Simulation summary

compound; space group; system; functional; computed VBM–CBM gap [eV]
Pb5H10N2Te2; No. 15; external pressure of 6 GPa; HSE06 hybrid DFT; 1.56
Ba2Bi2O5; P21/c; -; r2SCANh; 2.91
TiTaNbHfC4; No. 2; -; HSE06 hybrid DFT; 0.00
Zn3Cd2MgS6; No. 156; +2% (11-20) biaxial strain, out-of-plane dimension fixed; SCAN0; 3.29
Zr2Mo2S5Te3; No. 156; keeping the Mo2W2S5Te3 lattice; HISS; 0.00
Al2Ir3Mn; No. 164; -; vdW-DF-C09; 0.00
Cs2CuAuCl2Br4; I4/mmm; -3% uniaxial strain along [100]; HSE06 hybrid DFT; 1.23
BiIn5Pd2Ni2; No. 156; -; r2SCAN+rVV10; 0.00